crystal & system & functional & remark & site-projected s spin magnetisation (PAW sphere) [electrons] & p-electron spin moment of the atom within its PAW sphere [electrons] \\
\hline
amorphous InGaZnO4 of low density (5.24 g/cm³) & O atom (neighbours Ga at 1.84 Å (which has 4 O), Ga at 1.89 Å (3 O), Zn at 1.99 Å (4 O); 2.87 Å from the defect) at an O vacancy (charge +1; the missing O was bonded to 2 Ga and 1 Zn; nearest metals Ga at 1.7 Å, Ga at 1.8 Å, Zn at 3.3 Å, Ga at 3.9 Å and In at 3.9 Å) & LAK on r2SCAN geometries & a learned potential made the glass; this form is never the stable one in HSE06 & 0.008 & 0.044 \\